Within a search for surface states (r2SCAN+rVV10), rhombohedral YCu$_{3}$Te$_{3}$ [R$\bar{3}$] (remark: may differ on a face or cut of like energy) is found to have a calculated reach of empty surface states into the gap of 0.07 eV, a calculated reach of filled surface states into the gap of 0.12 eV and a calculated part of the gap that surface states fill of 0.19 eV.

Within a search for surface states (r2SCAN+rVV10), Ag2CdGeS4 [I-4] (remark: a learned potential puts a cut that couldn't be used 0.11 J/m² lower) is found to have a calculated reach of empty surface states into the gap of 0.00 eV, a calculated reach of filled surface states into the gap of 0.00 eV and a calculated part of the gap that surface states fill of 0.00 eV.

Within a search for surface states (r2SCAN+rVV10), Pb4SnTe5 [R-3m] is found to have a calculated reach of empty surface states into the gap of 0.00 eV, a calculated reach of filled surface states into the gap of 0.00 eV and a calculated part of the gap that surface states fill of 0.00 eV.

tetragonal AgAl$_{3}$As$_{2}$Te$_{2}$ [P$\bar{4}$m2] was studied in a search for surface states (r2SCAN), where its calculated reach of empty surface states into the gap equals 0.00 eV, its calculated reach of filled surface states into the gap equals 0.00 eV and its calculated part of the gap that surface states fill equals 0.00 eV.